crystal & symmetry & theory & occupation n_4d per Zr atom & barycentre of the filled part of the Zr 4d band referenced to the Fermi energy [eV] & occupation n_5d per Pt atom & barycentre of the filled part of the Pt 5d band referenced to the Fermi energy [eV] & occupation n_4s per Ga atom & barycentre of the filled part of the Ga 4s band referenced to the Fermi energy [eV] \\
\hline
Zr4PtGa & P4/mcc & r2SCAN & 3.0 & -1.36 & 8.8 & -4.18 & 1.1 & -6.43 \\